- monoclinic Ag2ZnSnTeS3 (Cm): r²SCAN+rVV10 incompressibility 58 GPa
- orthorhombic Mg2ZnO3 (Immm): r2SCAN meta-GGA incompressibility 175 GPa
- trigonal TlCrTe2 (P-3m1): r2SCAN meta-GGA incompressibility 41 GPa
- orthorhombic La3Cu3In (Cmcm): r2SCAN meta-GGA incompressibility 59 GPa
- trigonal TbHf15Ti16Al16 (P-3m1): r2SCAN meta-GGA incompressibility 110 GPa
- Cs2NaCrF6 (R-3m): r²SCAN+U incompressibility 40 GPa
- PbFCl-type LaSF: r²SCAN+rVV10 incompressibility 102 GPa
- triclinic CaFeP2O7 (P-1): r²SCAN+U incompressibility 82 GPa